According to r2SCAN meta-GGA, MnPd4Pt4 [I4/mmm] has a V/N of 15 Å³/atom. According to r2SCAN meta-GGA, O16Ru7Sn [Cmmm] has a V/N of 11 Å³/atom. According to r2SCAN+rVV10, NiCuCd2Zn2 [Amm2] has a ρ of 9.12 g/cm³, an energy above the convex hull of competing phases of 33 meV atom⁻¹, a cohesion energy of 2.61 eV per atom and a Fermi-level density of states of 0.29 per eV per atom. According to r2SCAN meta-GGA, BaO6PdSc2 [P21/c] has a V/N of 14 Å³/atom. At the r2SCAN+rVV10 level, Ni2O5W [P-1] shows a ρ of 7.70 g/cm³, an energy above the convex hull of competing phases of 42 meV atom⁻¹ and a cohesion energy of 5.84 eV per atom. At the HSE06 hybrid DFT level, CuLuTe2 [R-3m] shows a theoretical band-gap energy of 1.1 eV. According to r2SCAN meta-GGA, FeCo4Al [C2/m] has a G-modulus of 102 GPa and a modulus of elasticity in tension of 258 GPa. According to r2SCAN meta-GGA, GaZr3N5 [Cm] has an energy above the convex hull of competing phases of 59 meV atom⁻¹ and a cohesion energy of 6.36 eV per atom. At the r2SCAN+U level, MgMnO3 [R-3] shows a G-modulus of 103 GPa and a modulus of elasticity in tension of 260 GPa. According to r2SCAN+U, InLa2NiO6 [P-1] has a ρ of 7.09 g/cm³ and an energy above the convex hull of competing phases of 34 meV atom⁻¹. At the r2SCAN meta-GGA level, CrMg2Zr [P4/nmm] shows a magnetic moment of 0.0 μB per atom. At the r2SCAN+U level, CsFeO2 [Cmce] shows an energy gain ΔE of the lowest spin order identified, collinear or noncollinear, vs. the candidate's own order of 0.0 meV per magnetic atom, a noncollinear stabilization energy with the crystal structure held fixed of 0.0 meV per magnetic atom, an E(lowest collinear) − E(noncollinear) of 0.0 meV per magnetic atom, an energy gain of noncoplanar order over the lowest coplanar or collinear state of 0.0 meV per magnetic atom, an energy of the FM state above the lowest magnetic order (collinear or noncollinear) of 242 meV per magnetic atom and a magnetization allowing for noncollinear spins of 0.00 T.